With GGA-PBE, we obtain for Na2MnCl4 (Pbam) (no spin) a calculated E_g of 0.00 eV.
With HSE06@PBE, we obtain for GeSiN2O (Cm) a calculated E_g of 4.93 eV.
With GGA-PBE, we obtain for Fe2CoPt3Ni2 (Pmm2) (+4.5% shear strain between [001] and [010]) a calculated E_g of 0.00 eV.
Calculations on MgGeSn4O6 (P4mm) (at 4.5 GPa) with HSE06@PBE yield a calculated E_g of 0.52 eV.